First-principles data

| Compound | Case | Functional | Remark | Result |
|---|---|---|---|---|
| isolated neutral Al–Cu atom pair | lowest-lying state found, central collision (b = 0), energy in the centre-of-mass frame | scalar-relativistic MP2 | not checked against measurements | classical turning point at 1000 eV 0.4519 Å; classical turning point at 3000 eV 0.2996 Å |
| isolated neutral Ba–Lu atom pair | lowest-lying state found, central collision (b = 0), energy in the centre-of-mass frame | scalar-relativistic LDA | not checked against measurements | classical turning point at 1 eV 2.310 Å; classical turning point at 3 eV 2.130 Å; classical turning point at 10 eV 1.851 Å; classical turning point at 30 eV 1.570 Å; classical turning point at 100 eV 1.261 Å; classical turning point at 300 eV 0.996 Å |
| isolated neutral Sc–Hf atom pair | lowest-lying state found, central collision (b = 0), energy in the centre-of-mass frame | scalar-relativistic ωB97M-V | not checked against measurements | classical turning point at 300 eV 0.837 Å; classical turning point at 1000 eV 0.610 Å; classical turning point at 3000 eV 0.4361 Å |
| isolated neutral Kr–Hf atom pair | lowest-lying state found, central collision (b = 0), energy in the centre-of-mass frame | scalar-relativistic ωB97M-V | not checked against measurements; lacks spin-orbit coupling, which matters here | classical turning point at 1 eV 2.475 Å; classical turning point at 3 eV 2.154 Å; classical turning point at 10 eV 1.812 Å; classical turning point at 30 eV 1.507 Å; classical turning point at 100 eV 1.191 Å |
| isolated neutral Ga–As atom pair | lowest-lying state found, central collision (b = 0), energy in the centre-of-mass frame | scalar-relativistic ωB97M-V | not checked against measurements | classical turning point at 1000 eV 0.581 Å; classical turning point at 3000 eV 0.4047 Å |
| isolated neutral Ga–Bi atom pair | lowest-lying state found, central collision (b = 0), energy in the centre-of-mass frame | scalar-relativistic CCSD(T) | not checked against measurements; lacks spin-orbit coupling, which matters here | classical turning point at 1 eV 2.019 Å; classical turning point at 3 eV 1.885 Å; classical turning point at 10 eV 1.669 Å; classical turning point at 30 eV 1.432 Å; classical turning point at 100 eV 1.164 Å |
| isolated neutral C–Zn atom pair | lowest-lying state found, central collision (b = 0), energy in the centre-of-mass frame | scalar-relativistic CCSD(T) | not checked against measurements | classical turning point at 1000 eV 0.3533 Å; classical turning point at 3000 eV 0.217 Å |
| an isolated pair of neutral F and Co atoms | lowest electronic state found, head-on collision, by centre-of-mass energy | scalar-relativistic r2SCAN | not checked against measurements; r2SCAN's free Co atom has a configuration that isn't the lowest in CCSD(T) | classical turning point at 1 eV 1.291 Å; classical turning point at 3 eV 1.245 Å; classical turning point at 10 eV 1.138 Å; classical turning point at 30 eV 0.983 Å; classical turning point at 100 eV 0.763 Å |
| isolated neutral Si–S atom pair | lowest-lying state found, central collision (b = 0), energy in the centre-of-mass frame | scalar-relativistic PBE0 | not checked against measurements | classical turning point at 1 eV 1.468 Å; classical turning point at 3 eV 1.427 Å; classical turning point at 10 eV 1.323 Å; classical turning point at 30 eV 1.153 Å; classical turning point at 100 eV 0.874 Å; classical turning point at 300 eV 0.625 Å |
| an isolated pair of neutral Na and Lu atoms | lowest electronic state found, head-on collision, by centre-of-mass energy | scalar-relativistic MP2 | not checked against measurements | classical turning point at 1000 eV 0.519 Å; classical turning point at 3000 eV 0.357 Å |
| isolated neutral Fe–Re atom pair | lowest-lying state found, central collision (b = 0), energy in the centre-of-mass frame | scalar-relativistic PBE0 | not checked against measurements; lacks spin-orbit coupling, which matters here | classical turning point at 1 eV 1.842 Å; classical turning point at 3 eV 1.657 Å; classical turning point at 10 eV 1.447 Å; classical turning point at 30 eV 1.263 Å; classical turning point at 100 eV 1.047 Å |
| isolated neutral N–Sn atom pair | lowest-lying state found, central collision (b = 0), energy in the centre-of-mass frame | scalar-relativistic ωB97M-V | not checked against measurements | classical turning point at 1 eV 1.511 Å; classical turning point at 3 eV 1.448 Å; classical turning point at 10 eV 1.316 Å; classical turning point at 30 eV 1.133 Å; classical turning point at 100 eV 0.881 Å; classical turning point at 300 eV 0.658 Å |
| an isolated pair of neutral Li and Si atoms | lowest electronic state found, head-on collision, by centre-of-mass energy | scalar-relativistic PBE0 | not checked against measurements | classical turning point at 1000 eV 0.2049 Å; classical turning point at 3000 eV 0.1073 Å |
| isolated neutral H–Xe atom pair | lowest-lying state found, central collision (b = 0), energy in the centre-of-mass frame | scalar-relativistic CCSD(T) | not checked against measurements | classical turning point at 1 eV 1.835 Å; classical turning point at 3 eV 1.464 Å; classical turning point at 10 eV 1.110 Å; classical turning point at 30 eV 0.836 Å; classical turning point at 100 eV 0.567 Å; classical turning point at 300 eV 0.3681 Å |
| isolated neutral H–La atom pair | lowest-lying state found, central collision (b = 0), energy in the centre-of-mass frame | scalar-relativistic Hartree-Fock | not checked against measurements | classical turning point at 1000 eV 0.217 Å; classical turning point at 3000 eV 0.1161 Å |
| isolated neutral C–Os atom pair | lowest-lying state found, central collision (b = 0), energy in the centre-of-mass frame | scalar-relativistic MP2 | not checked against measurements | classical turning point at 1000 eV 0.4422 Å; classical turning point at 3000 eV 0.2948 Å |
| isolated neutral B–Ge atom pair | lowest-lying state found, central collision (b = 0), energy in the centre-of-mass frame | scalar-relativistic ωB97M-V | not checked against measurements | classical turning point at 1000 eV 0.3389 Å; classical turning point at 3000 eV 0.2055 Å |
| isolated neutral Mg–Si atom pair | lowest-lying state found, central collision (b = 0), energy in the centre-of-mass frame | scalar-relativistic PBE0 | not checked against measurements | classical turning point at 1 eV 1.914 Å; classical turning point at 3 eV 1.759 Å; classical turning point at 10 eV 1.476 Å; classical turning point at 30 eV 1.123 Å; classical turning point at 100 eV 0.808 Å; classical turning point at 300 eV 0.592 Å |
| an isolated pair of neutral Be and Kr atoms | lowest electronic state found, head-on collision, by centre-of-mass energy | scalar-relativistic MP2 | not checked against measurements | classical turning point at 1 eV 2.248 Å; classical turning point at 3 eV 1.751 Å; classical turning point at 10 eV 1.371 Å; classical turning point at 30 eV 1.083 Å; classical turning point at 100 eV 0.772 Å; classical turning point at 300 eV 0.532 Å |
| an isolated pair of neutral N and Bi atoms | lowest electronic state found, head-on collision, by centre-of-mass energy | scalar-relativistic Hartree-Fock | not checked against measurements; lacks spin-orbit coupling, which matters here | classical turning point at 1 eV 1.825 Å; classical turning point at 3 eV 1.657 Å; classical turning point at 10 eV 1.443 Å; classical turning point at 30 eV 1.224 Å; classical turning point at 100 eV 0.954 Å; classical turning point at 300 eV 0.714 Å |
| isolated neutral Tc–Bi atom pair | lowest-lying state found, central collision (b = 0), energy in the centre-of-mass frame | scalar-relativistic CCSD(T) | not checked against measurements; lacks spin-orbit coupling, which matters here; less sure, as one determinant describes the pair poorly | classical turning point at 10 eV 1.797 Å; classical turning point at 30 eV 1.568 Å |
| an isolated pair of neutral Si and Zr atoms | lowest electronic state found, head-on collision, by centre-of-mass energy | scalar-relativistic PBE0 | not checked against measurements | classical turning point at 1000 eV 0.517 Å; classical turning point at 3000 eV 0.3429 Å |
| isolated neutral F–Cr atom pair | lowest-lying state found, central collision (b = 0), energy in the centre-of-mass frame | scalar-relativistic LDA | not checked against measurements | classical turning point at 1000 eV 0.3858 Å; classical turning point at 3000 eV 0.2392 Å |
| isolated neutral Al–I atom pair | lowest-lying state found, central collision (b = 0), energy in the centre-of-mass frame | scalar-relativistic PBE0 | not checked against measurements | classical turning point at 1000 eV 0.549 Å; classical turning point at 3000 eV 0.3682 Å |